crystal & space group & functional & remark & result \\
\hline
Ni4TiHf2As4 & Pm & DFT-r2SCAN & - & E_f -0.76 eV atom⁻¹ \\
RbTmGeTe3 & P21/m & r2SCAN+rVV10 shifted to the HSE06 gap & 4f levels left out & calculated energy difference ΔE (absorption onset minus band gap) 0.20 eV; direct absorption edge (α = 10 μm⁻¹) 1.83 eV; direct absorption coefficient at 589 nm 16 per μm; η_max of an ideal 0.5 μm thick solar cell (direct transitions only) 25.7 % \\